Computed values

C<sub>12</sub>H<sub>8</sub>MoN<sub>2</sub>O<sub>4</sub>Zn (space group P2<sub>1</sub>/m) by r2SCAN+rVV10 -> pressure coefficient of the band gap dE_g/dP -182 meV/GPa, theoretical hydrostatic deformation potential of the gap (dE_g/dlnV) 3.84 eV, theoretical a<sub>V</sub> (lowest direct gap) 3.04 eV, K 21.1 GPa